Simulation summary

3R-CaSi₂ [R3̄m] was studied in MACE-MPA-0 (machine-learned potential), where its formation energy from the elements equals -0.4 eV atom⁻¹. As measured, CaSi2 (C12, R-3m) has a formation enthalpy of -151 kJ/mol (298 K).